Computed values

| Crystal | System | Functional | Metastable transition level above valence band (0/-1) [eV] | Metastable transition level below conduction band (0/-1) [eV] | Metastable transition level above valence band (-1/-2) [eV] | Metastable transition level below conduction band (-1/-2) [eV] |
|---|---|---|---|---|---|---|
| ferroelectric orthorhombic HfO₂ | Y–La defect pair (Y_Hf–La_Hf) | HSE06 | 1.33 | 4.76 | 0.87 | 5.22 |